First-principles data

With r2SCAN with spin–orbit coupling, we obtain for holes in mercury(II) iodide nitrate (Hg(NO3)I) in Pnma, no. 62 (remark: The holes are so heavy that they may hop rather than move in bands, which the calculation assumes) a (S²σ/τ)_max at T = 300 K of 9.5 ×10¹⁰ W/(m K² s), a (S²σ/τ)_max at T = 600 K of 9.6 ×10¹⁰ W/(m K² s) and a (S²σ/τ)_max at T = 900 K of 8.3 ×10¹⁰ W/(m K² s).

With r2SCAN with spin–orbit coupling, we obtain for CB electrons in Zn2SrP2 in P-3m1, no. 164 (remark: The undoped crystal's own electrons and holes change the coefficient by 10 μV/K or more up to 10¹⁸ per cm³ at 900 K, and the second set's often at heavier doping and lower temperature too. Those values hang on the gap, and on giving electrons and holes the same relaxation time. r2SCAN usually makes a gap too narrow. HSE06 gives these bands a gap of 1.45 eV) a maximum power factor per unit relaxation time (PF/τ) for Seebeck magnitudes ≥ 100 μV/K at 300 K of 20 ×10¹⁰ W/(m K² s).

With r2SCAN with spin–orbit coupling, we obtain for holes in weberite strontium pyroantimonate a (S²σ/τ)_max at T = 300 K of 13 ×10¹⁰ W/(m K² s), a (S²σ/τ)_max at T = 600 K of 21 ×10¹⁰ W/(m K² s) and a (S²σ/τ)_max at T = 900 K of 25 ×10¹⁰ W/(m K² s).

Calculations on holes in Ba3Si4P6 in P21/m with HSE06 with spin–orbit coupling yield a maximum power factor per unit relaxation time (PF/τ) for Seebeck magnitudes ≥ 100 μV/K at 300 K of 3.3 ×10¹⁰ W/(m K² s).

Calculations on electrons in Ba2SrTi2O7 in I4/mmm with r2SCAN with spin–orbit coupling yield a (S²σ/τ)_max at T = 300 K of 8.1 ×10¹⁰ W/(m K² s), a (S²σ/τ)_max at T = 600 K of 19 ×10¹⁰ W/(m K² s) and a (S²σ/τ)_max at T = 900 K of 29 ×10¹⁰ W/(m K² s).

With r2SCAN with spin–orbit coupling, we obtain for electrons in Bi3O3S in R-3 (remark: The undoped crystal's own electrons and holes change the coefficient by 10 μV/K or more up to 10²¹ per cm³ at 300 K, up to 10²¹ at 600 K and up to 10²¹ at 900 K, and the second set's often at heavier doping and lower temperature too. Those values, of which some even have their sign reversed, hang on the overlap, and on giving electrons and holes the same relaxation time. r2SCAN can close a real gap. HSE06 gives these bands no gap) a (S²σ/τ)_max at T = 300 K of 0.91 ×10¹⁰ W/(m K² s) and a (S²σ/τ)_max at T = 600 K of 0.23 ×10¹⁰ W/(m K² s).

With r2SCAN with spin–orbit coupling, we obtain for CB electrons in SnZnCu2TeSe3 in Cm, no. 8 (remark: The undoped crystal's own electrons and holes change the coefficient by 10 μV/K or more up to 10¹⁹ per cm³ at 300 K, up to 10¹⁹ at 600 K and up to 10²⁰ at 900 K, and the second set's often at heavier doping and lower temperature too. Those values hang on the overlap, and on giving electrons and holes the same relaxation time. r2SCAN can close a real gap. HSE06 gives these bands a gap of 0.48 eV) a (S²σ/τ)_max at T = 300 K of 3.1 ×10¹⁰ W/(m K² s), a (S²σ/τ)_max at T = 600 K of 11 ×10¹⁰ W/(m K² s) and a (S²σ/τ)_max at T = 900 K of 20 ×10¹⁰ W/(m K² s).

Calculations on CB electrons in AuY3O6 in P-1, no. 2 with HSE06 with spin–orbit coupling yield a (S²σ/τ)_max at T = 300 K of 9.5 ×10¹⁰ W/(m K² s), a (S²σ/τ)_max at T = 600 K of 17 ×10¹⁰ W/(m K² s) and a (S²σ/τ)_max at T = 900 K of 22 ×10¹⁰ W/(m K² s).

Calculations on holes in Mg2CaSbAs in P3m1, no. 156 with r2SCAN with spin–orbit coupling (remark: The undoped crystal's own electrons and holes change the coefficient by 10 μV/K or more up to 10¹⁸ per cm³ at 900 K, and the second set's often at heavier doping and lower temperature too. Those values hang on the gap, and on giving electrons and holes the same relaxation time. r2SCAN usually makes a gap too narrow. HSE06 gives these bands a gap of 1.36 eV) yield a (S²σ/τ)_max at T = 300 K of 4.7 ×10¹⁰ W/(m K² s), a (S²σ/τ)_max at T = 600 K of 14 ×10¹⁰ W/(m K² s) and a (S²σ/τ)_max at T = 900 K of 25 ×10¹⁰ W/(m K² s).

With HSE06 with spin–orbit coupling, we obtain for holes in PbZr3O8 in I-42m a (S²σ/τ)_max at T = 300 K of 11 ×10¹⁰ W/(m K² s), a (S²σ/τ)_max at T = 600 K of 32 ×10¹⁰ W/(m K² s) and a (S²σ/τ)_max at T = 900 K of 45 ×10¹⁰ W/(m K² s).

With HSE06 with spin–orbit coupling, we obtain for holes in AuLaBaSe2S in Cmcm, no. 63 a (S²σ/τ)_max at T = 300 K of 6.3 ×10¹⁰ W/(m K² s), a (S²σ/τ)_max at T = 600 K of 21 ×10¹⁰ W/(m K² s) and a (S²σ/τ)_max at T = 900 K of 36 ×10¹⁰ W/(m K² s).

Calculations on electrons in Na4Ti5O12 in C2/m with HSE06 with spin–orbit coupling yield a (S²σ/τ)_max at T = 300 K of 14 ×10¹⁰ W/(m K² s), a (S²σ/τ)_max at T = 600 K of 23 ×10¹⁰ W/(m K² s) and a (S²σ/τ)_max at T = 900 K of 29 ×10¹⁰ W/(m K² s).

Calculations on CB electrons in NaCsS in P4/nmm, no. 129 with HSE06 with spin–orbit coupling yield a (S²σ/τ)_max at T = 300 K of 6.8 ×10¹⁰ W/(m K² s), a (S²σ/τ)_max at T = 600 K of 19 ×10¹⁰ W/(m K² s) and a (S²σ/τ)_max at T = 900 K of 31 ×10¹⁰ W/(m K² s).

With r2SCAN with spin–orbit coupling, we obtain for holes in thiogallate-type cadmium aluminum selenide a (S²σ/τ)_max at T = 300 K of 19 ×10¹⁰ W/(m K² s), a (S²σ/τ)_max at T = 600 K of 36 ×10¹⁰ W/(m K² s) and a (S²σ/τ)_max at T = 900 K of 42 ×10¹⁰ W/(m K² s).

Calculations on holes in lead sulfide (PbS) in Pnma, no. 62 with HSE06 with spin–orbit coupling yield a (S²σ/τ)_max at T = 300 K of 13 ×10¹⁰ W/(m K² s), a (S²σ/τ)_max at T = 600 K of 41 ×10¹⁰ W/(m K² s) and a (S²σ/τ)_max at T = 900 K of 77 ×10¹⁰ W/(m K² s).

With r2SCAN with spin–orbit coupling, we obtain for holes in InAgSeS in Cc, no. 9 (remark: The undoped crystal's own electrons and holes change the coefficient by 10 μV/K or more up to 10¹⁹ per cm³ at 900 K, and the second set's often at heavier doping and lower temperature too. Those values, of which some even have their sign reversed, hang on the gap, and on giving electrons and holes the same relaxation time. r2SCAN usually makes a gap too narrow. HSE06 gives these bands a gap of 1.22 eV) a maximum power factor per unit relaxation time (PF/τ) for Seebeck magnitudes ≥ 100 μV/K at 300 K of 8.8 ×10¹⁰ W/(m K² s).

Calculations on CB electrons in zircon-type samarium arsenate with hybrid DFT (HSE06) yield a (S²σ/τ)_max at T = 300 K of 2.8 ×10¹⁰ W/(m K² s), a (S²σ/τ)_max at T = 600 K of 7.6 ×10¹⁰ W/(m K² s) and a (S²σ/τ)_max at T = 900 K of 15 ×10¹⁰ W/(m K² s).

With HSE06 with spin–orbit coupling, we obtain for CB electrons in Ir2ZnSe4 in Fd-3m, no. 227 a (S²σ/τ)_max at T = 300 K of 17 ×10¹⁰ W/(m K² s), a (S²σ/τ)_max at T = 600 K of 56 ×10¹⁰ W/(m K² s) and a (S²σ/τ)_max at T = 900 K of 99 ×10¹⁰ W/(m K² s).

Calculations on CB electrons in Sr5BaTe6 in C2/m, no. 12 with r2SCAN with spin–orbit coupling yield a (S²σ/τ)_max at T = 300 K of 10 ×10¹⁰ W/(m K² s), a (S²σ/τ)_max at T = 600 K of 27 ×10¹⁰ W/(m K² s) and a (S²σ/τ)_max at T = 900 K of 45 ×10¹⁰ W/(m K² s).

With HSE06 with spin–orbit coupling, we obtain for holes in MgBaS2 in Pmmn, no. 59 a (S²σ/τ)_max at T = 300 K of 22 ×10¹⁰ W/(m K² s), a (S²σ/τ)_max at T = 600 K of 52 ×10¹⁰ W/(m K² s) and a (S²σ/τ)_max at T = 900 K of 71 ×10¹⁰ W/(m K² s).

With r2SCAN with spin–orbit coupling, we obtain for holes in ZnLaPO in P4/nmm, no. 129 (remark: The undoped crystal's own electrons and holes change the coefficient by 10 μV/K or more up to 10¹⁸ per cm³ at 900 K, and the second set's often at heavier doping and lower temperature too. Those values hang on the gap, and on giving electrons and holes the same relaxation time. r2SCAN usually makes a gap too narrow. HSE06 gives these bands a gap of 1.40 eV) a (S²σ/τ)_max at T = 300 K of 14 ×10¹⁰ W/(m K² s), a (S²σ/τ)_max at T = 600 K of 32 ×10¹⁰ W/(m K² s) and a (S²σ/τ)_max at T = 900 K of 49 ×10¹⁰ W/(m K² s).

With r2SCAN with spin–orbit coupling, we obtain for holes in ErTlS2 in R-3m, no. 166 a (S²σ/τ)_max at T = 300 K of 3.0 ×10¹⁰ W/(m K² s), a (S²σ/τ)_max at T = 600 K of 8.2 ×10¹⁰ W/(m K² s) and a (S²σ/τ)_max at T = 900 K of 15 ×10¹⁰ W/(m K² s).

Calculations on CB electrons in wurtz-kesterite SnZnLi2Se4 with HSE06 with spin–orbit coupling yield a maximum power factor per unit relaxation time (PF/τ) for Seebeck magnitudes ≥ 100 μV/K at 300 K of 2.4 ×10¹⁰ W/(m K² s).

Calculations on electrons in Ag2S in Cmcm with HSE06 with spin–orbit coupling yield a maximum power factor per unit relaxation time (PF/τ) for Seebeck magnitudes ≥ 100 μV/K at 300 K of 4.4 ×10¹⁰ W/(m K² s) and a maximum power factor per unit relaxation time (PF/τ) for Seebeck magnitudes ≥ 100 μV/K at 600 K of 20 ×10¹⁰ W/(m K² s).

With HSE06 with spin–orbit coupling, we obtain for CB electrons in ZnAg2SiTe4 in I-4, no. 82 a (S²σ/τ)_max at T = 300 K of 5.5 ×10¹⁰ W/(m K² s), a (S²σ/τ)_max at T = 600 K of 16 ×10¹⁰ W/(m K² s) and a (S²σ/τ)_max at T = 900 K of 29 ×10¹⁰ W/(m K² s).

Calculations on holes in TiCu2Te3 in C2/m, no. 12 with r2SCAN with spin–orbit coupling (remark: The undoped crystal's own electrons and holes change the coefficient by 10 μV/K or more up to 10²⁰ per cm³ at 300 K, up to 10²⁰ at 600 K and up to 10²⁰ at 900 K, and the second set's often at heavier doping and lower temperature too. Those values hang on the overlap, and on giving electrons and holes the same relaxation time. r2SCAN can close a real gap. HSE06 gives these bands a gap of 0.32 eV) yield a maximum power factor per unit relaxation time (PF/τ) for Seebeck magnitudes ≥ 100 μV/K at 900 K of 18 ×10¹⁰ W/(m K² s).

With HSE06 with spin–orbit coupling, we obtain for holes in α-stannous pyrophosphate in P21/c, no. 14 a (S²σ/τ)_max at T = 300 K of 15 ×10¹⁰ W/(m K² s), a (S²σ/τ)_max at T = 600 K of 28 ×10¹⁰ W/(m K² s) and a (S²σ/τ)_max at T = 900 K of 34 ×10¹⁰ W/(m K² s).

Calculations on CB electrons in delafossite NbCuN2 with r2SCAN with spin–orbit coupling (remark: The undoped crystal's own electrons and holes change the coefficient by 10 μV/K or more up to 10¹⁸ per cm³ at 600 K and up to 10¹⁹ at 900 K, and the second set's often at heavier doping and lower temperature too. Those values hang on the gap, and on giving electrons and holes the same relaxation time. r2SCAN usually makes a gap too narrow. HSE06 gives these bands a gap of 1.12 eV) yield a (S²σ/τ)_max at T = 300 K of 12 ×10¹⁰ W/(m K² s), a (S²σ/τ)_max at T = 600 K of 44 ×10¹⁰ W/(m K² s) and a (S²σ/τ)_max at T = 900 K of 86 ×10¹⁰ W/(m K² s).

With r2SCAN with spin–orbit coupling, we obtain for holes in AgZnPO4 in P21/c (remark: The holes are so heavy that they may hop rather than move in bands, which the calculation assumes) a (S²σ/τ)_max at T = 300 K of 11 ×10¹⁰ W/(m K² s), a (S²σ/τ)_max at T = 600 K of 13 ×10¹⁰ W/(m K² s) and a (S²σ/τ)_max at T = 900 K of 13 ×10¹⁰ W/(m K² s).

With HSE06 with spin–orbit coupling, we obtain for CB electrons in β-copper(I) iodide in P-3m1, no. 164 a (S²σ/τ)_max at T = 300 K of 2.1 ×10¹⁰ W/(m K² s), a (S²σ/τ)_max at T = 600 K of 9.1 ×10¹⁰ W/(m K² s) and a (S²σ/τ)_max at T = 900 K of 26 ×10¹⁰ W/(m K² s).

Calculations on CB electrons in TiHf2Ba3O9 in P-3m1, no. 164 with HSE06 with spin–orbit coupling yield a (S²σ/τ)_max at T = 300 K of 21 ×10¹⁰ W/(m K² s), a (S²σ/τ)_max at T = 600 K of 54 ×10¹⁰ W/(m K² s) and a (S²σ/τ)_max at T = 900 K of 76 ×10¹⁰ W/(m K² s).

Calculations on CB electrons in Ca2GeS3 in Immm, no. 71 with HSE06 with spin–orbit coupling yield a (S²σ/τ)_max at T = 300 K of 23 ×10¹⁰ W/(m K² s), a (S²σ/τ)_max at T = 600 K of 58 ×10¹⁰ W/(m K² s) and a (S²σ/τ)_max at T = 900 K of 100 ×10¹⁰ W/(m K² s).